Simulation summary

ordered MoS0.5Se1.5 (Imm2) by GFN1-xTB (tight binding) (remark: doubtful: it relaxed to a cell whose proportions differ from the given one's by over 8%) → volume 19.6 Å³ per atom
GeSi5 (C2/m), ε_[010] = -1.5%, uniaxial by LDA → volume 19.9 Å³ per atom
Ti2NbVS8 (Pmmm), +4.5% shear strain between [010] and [100] by AM05 (remark: doubtful) → energy relative to the unstrained cell 6.296 meV/atom, shear stress 2.360 GPa
ordered W0.5Mo0.5Te2 (P-6m2), -1.5% (0001) biaxial strain by optB88-vdW → theoretical smallest direct gap 1.047 eV